Calculated properties

Calculations on Co2Sn3Te3 (R-3) with DFT (r2SCAN) yield a shear modulus of elasticity of 56 GPa and a Young's modulus E of 136 GPa. Calculations on intermetallic BaAgInSn₂(1 1 2) (I4mm) with DFT (r2SCAN) yield a r²SCAN adsorption energy E_ads of molecularly adsorbed CH₄ of -0.16 eV. With DFT (PBEsol), we obtain for intermetallic Mg₁₃Pt₂ (P1̄) (compare: mixture) a V_PBEsol of 21.06 Å³ per atom and a PBEsol formation enthalpy ΔH_f at 0 K of -0.260 eV atom⁻¹. With an optimally tuned hybrid (PBE-based), we obtain for the titanium tin oxide Ti₂Sn₃O₁₀ (Cmm2) a SR exact-exchange weight from optimal tuning of 22.3 % and a spatial spread of the Wannier orbital on which the hybrid functional is tuned of 1.03 Å². Calculations on Mg₅O₄(OH)₂ (R3̄m) with hybrid DFT (HSE06) yield a computed band-gap energy of 6.26 eV. Calculations on the zirconium nickel gallium antimonide Zr₂Ni₂GaSb (I4̄2d) with r²SCAN+rVV10 yield a shear modulus of elasticity of 83 GPa and a Young's modulus E of 209 GPa. Calculations on intermetallic La₂Zn₁₂Al₅(101̄1) (R3̄m) with DFT (r2SCAN) (remark: on (10−11), C next to Zn, O to Al and La) yield a CO₂ dissociation barrier relative to the adsorbed molecule at the r2SCAN level of 0.66 eV. Calculations on the potassium barium niobium sulfide KBaNbS₄ (Pnma) with r²SCAN+rVV10 yield a cell volume per atom of 28.5 Å³ per atom. With the study of a defect (r²SCAN, against HSE06's band edges), we obtain for Cuᵢ in bismutocolumbite (BiNbO₄) a defect formation energy E_f (E_F at midgap, most favorable chemical potentials) of 0.80 eV and an interstitial E_f at E_F = E_g/2 (elemental chemical potential) of 0.80 eV. Calculations on PbTe3 (P-421m) with HSE06+D3 yield an E_form of -0.12 eV atom⁻¹. With DFT (r2SCAN), we obtain for AgGa₂₄B₇N₃₂ (P1) (remark: the magnetic order is undecided) a largest local moment of 0.35 μB, a saturation magnetization of 0.04 T and a ferromagnetic stabilization energy relative to the lowest competing magnetic order of 0.0 meV per magnetic atom. With DFT (r2SCAN), we obtain for intermetallic Mn₃Al₅(1 1 2) (I4/mmm) a workfunction of 4.19 eV. Calculations on Mo₃S₃Cl (R3̄) with DFT (r2SCAN) yield a magnetic moment of 0.00 Bohr magnetons per atom. Calculations on CrNbSe4S (P21/m) with r²SCAN+rVV10 (remark: the magnetic order is undecided) yield a largest local moment of 2.77 μB, a saturation magnetization of 0.23 T, a magnitude of the spin polarisation of the Fermi-level density of states of 29 % and a ferromagnetic stabilization energy relative to the lowest competing magnetic order of 2 meV per magnetic atom. With DFT (r2SCAN), we obtain for the (0 1 1̄) surface of lithium niobium oxide Li₅Nb₆O₁₈ (P1) (remark: may be polar) a surface energy of 0.97 J/m². With r²SCAN+rVV10, we obtain for intermetallic Sr₂Mg₁₂Ag₇ (P6̄) a magnetic moment of 0.00 Bohr magnetons per atom. With rev-vdW-DF2, we obtain for rutile SnO₂ (P4₂/mnm) an E_form of -1.78 eV atom⁻¹. Measurements on it find a formation enthalpy of -1.996 eV/atom (291 K). With a hydrogen-like model (on r²SCAN's band mass), we obtain for Sb on Sn's site in Sn3GeO8 (Immm) (remark: a hydrogen-like estimate) a donor level below the CBM of 0.02 eV and a trap depth of the deepest defect level, relative to the nearest band edge of 0.02 eV. Calculations on the platinum aluminum germanide Pt₄AlGe₃ (Pm) with DFT (r2SCAN) yield a mass density of 13.18 g cm⁻³, an E_compound − E_competing phases of -2 meV per atom, a cohesive energy per atom of 5.38 eV atom⁻¹ and a density of states at the Fermi energy of 0.22 per eV per atom. Calculations on the (2 0 1̄) surface of copper zinc indium sulfide Cu₂ZnIn₂S₅ (Cm) with DFT (r2SCAN) yield a surface energy of 0.57 J/m². Calculations on the copper mercury indium telluride CuHgInTe₃ (Cc) with hybrid DFT (HSE06) yield a computed band-gap energy of 0.60 eV. With r²SCAN+rVV10, we obtain for intermetallic Y₁₂Ni₆In (Im3̄) a shear modulus of elasticity of 30 GPa and a Young's modulus E of 78 GPa. With DFT (r2SCAN), we obtain for lautite (CuAsS) a mass density of 4.90 g cm⁻³, an E_compound − E_competing phases of -13 meV per atom and a cohesive energy per atom of 3.47 eV atom⁻¹. In the lab, CuAsS (lautite, Pna21) shows a density of 4.878 g/cm³ (from X-ray cell). Calculations on Bi3SbTe6 (P21/m) with hybrid DFT (HSE06) yield a computed minimum direct band gap of 1.01 eV and a bandgap calculated with spin–orbit coupling (SOC) of 0.52 eV.